* InS in #58: DFT (PBEsol) (remark: doubtful: it relaxed to a cell whose proportions differ from the given one's by over 8%) hole mass (harmonic mean over directions) 0.314 m_e
* SSeZr in #31: EV93 hole mass (harmonic mean over directions) 0.355 m_e
* SnGeO3 in Cmcm: DFT (r2SCAN) (remark: doubtful) hole mass (harmonic mean over directions) 0.556 m_e
* PbAg2GeO4 in I222, at 4 GPa: vdW-DF-C09 hole mass (harmonic mean over directions) 0.831 m_e